[r²SCAN+rVV10 with HSE06 band edges] Cs₂Te₃ (Cmc2₁), fluorine atom occupying a tellurium lattice site (FTe), 8b site (0.25, 0.33, 0.85): number of unpaired electrons in the +1 charge state = 0.00, number of unpaired electrons in the 0 charge state = 1, number of unpaired electrons in the -1 charge state = 0.00
[r²SCAN] MoB3 (R-3m), (01-12) surface, ending in 2 B over MoB2: electron work function = 6.0 eV
[r²SCAN] Zr6MnGe2 (P-62m), (10-10) surface, ending in Zr over Ge: sphere-integrated magnetic moment of the topmost manganese atoms = 2.70 μB
[r²SCAN] Ti2GaC MAX phase (P63/mmc), (10-11) surface, ending in Ga over Ti: electron work function = 4.0 eV